Computed values

- ScNaSSe (R3m): hybrid DFT (HSE06) ρ 3.097 g cm⁻³, mean nearest-neighbor separation 2.645 Å, unit cell dimension a 3.870 Å, lattice constant c 22.20 Å, Na-site bond length averaged over the 4 nearest neighbours 2.834 Å
- Mg4Cu2SnGe (P-6m2): DFT (r2SCAN) ρ 4.636 g cm⁻³, mean nearest-neighbor separation 2.714 Å, unit cell dimension a 4.420 Å, lattice constant c 8.800 Å, mean radius of the first coordination shell around the copper site 2.760 Å
- Au2Ag5 (C2/m): DFT (r2SCAN) ρ 12.77 g cm⁻³, mean nearest-neighbor separation 2.892 Å, unit cell dimension a 9.219 Å, lattice constant b 4.088 Å, lattice constant c 6.498 Å, angle between the a and c axes of the conventional cell 97.65 °
- Li2Be2PAs (P-6m2): DFT (r2SCAN) ρ 2.579 g cm⁻³, mean nearest-neighbor separation 2.361 Å, unit cell dimension a 3.691 Å, lattice constant c 7.521 Å, Li-site bond length averaged over the 12 nearest neighbours 2.842 Å
- Zr2WN (P63/mmc): DFT (r2SCAN) ρ 9.876 g cm⁻³, mean nearest-neighbor separation 2.447 Å, unit cell dimension a 3.136 Å, lattice constant c 15.02 Å, W-site bond length averaged over the 12 nearest neighbours 3.071 Å
- AgGa2PSe2 (I-4m2): DFT (r2SCAN) ρ 5.195 g cm⁻³, mean nearest-neighbor separation 2.435 Å, unit cell dimension a 3.909 Å, lattice constant c 18.25 Å, P-site bond length averaged over the 4 nearest neighbours 2.369 Å
- CsNaCdSnS4 (I-4): hybrid DFT (HSE06) ρ 3.651 g cm⁻³, mean nearest-neighbor separation 2.607 Å, unit cell dimension a 7.132 Å, lattice constant c 9.213 Å, Cs-site bond length averaged over the 4 nearest neighbours 3.387 Å
- Pb3GeSi6 (R3m): DFT (r2SCAN) ρ 5.534 g cm⁻³, mean nearest-neighbor separation 2.476 Å, unit cell dimension a 4.164 Å, lattice constant c 51.73 Å, Pb-site bond length averaged over the 4 nearest neighbours 2.639 Å
- CuAgGa2Se2Te2 (P1): DFT (r2SCAN) ρ 5.773 g cm⁻³, mean nearest-neighbor separation 2.501 Å, unit cell dimension a 5.974 Å, lattice constant b 5.983 Å, lattice constant c 7.134 Å, Ga-site bond length averaged over the 4 nearest neighbours 2.542 Å
- NbCo2Cu (P4/mmm): DFT (r2SCAN) ρ 9.423 g cm⁻³, mean nearest-neighbor separation 2.533 Å, unit cell dimension a 3.794 Å, lattice constant c 3.358 Å, Co-site bond length averaged over the 12 nearest neighbours 2.583 Å
- Ag2GaBSe4 (I-4): DFT (r2SCAN) ρ 5.785 g cm⁻³, mean nearest-neighbor separation 2.267 Å, unit cell dimension a 5.884 Å, lattice constant c 10.15 Å, average nearest-neighbor distance for selenium atoms 2.078 Å
- KNaCdSe2 (I-4m2): DFT (r2SCAN) ρ 3.895 g cm⁻³, mean nearest-neighbor separation 2.944 Å, unit cell dimension a 4.459 Å, lattice constant c 14.26 Å, Se-site bond length averaged over the 4 nearest neighbours 2.754 Å